Pt5TlAs (platinum thallium arsenide) in P4/mmm
functional: r2SCAN meta-GGA
length of lattice vector a: 4.039 Å
length of lattice vector c: 7.202 Å